According to HSE, Fe₄CoPt₂Ni (space group P4mm, #99) has a calculated VBM–CBM gap of 0.0 eV.